First-principles data

Compound & Symmetry & Method & Remark & Result \\
\hline
NiCr2Te4 & Fd-3m, No. 227 & r²SCAN & - & zz component of the Ni electric-field-gradient tensor in its principal axis system 0.00 ×10²¹ V/m²; zz component of the Cr electric-field-gradient tensor in its principal axis system 0.09 ×10²¹ V/m²; EFG asymmetry (Cr) 0.00; magnitude of C_Q(Cr) 0.314 MHz; position of the highest-frequency peak in the chromium NQR spectrum 0.157 MHz \\
BaPtAg & P-6m2, No. 187 & r²SCAN & - & plasma frequency 3.97 eV; √⟨v_F²⟩ 7.16 ×10⁵ m/s; ρ_0λ product 22.4 ×10⁻¹⁶ Ω m²; minimum plasma energy ħω_p 2.48 eV; maximum plasma frequency 4.53 eV; ρλ along the most favorable axis 16.8 ×10⁻¹⁶ Ω m² \\
La3Al2MoO9 & P-3m1, No. 164 & r2SCAN+U & - & ⟨V_Bader⟩(La) 17.6 Å3; ⟨V_Bader⟩(Al) 3.0 Å3; ⟨V_Bader⟩(Mo) 10.7 Å3; ⟨V_Bader⟩(O) 11.7 Å3 \\
Nb2Mn3Sn & P6_3/mmc, No. 194 & r²SCAN & metallic, and in good metals electrons carry most of the heat & B/G 1.48; longitudinal speed of sound 5.36 km/s; shear-wave speed c_s 3.20 km/s; Debye velocity 3.54 km/s; Debye temperature θ_D 416 K; κ_min 1.0 W/mK \\